r2SCAN, by a search for non-collinear orders predicts that Ru2TaO6 (P42/mnm) has a total magnetization from a noncollinear calculation of 0.00 μB per formula unit.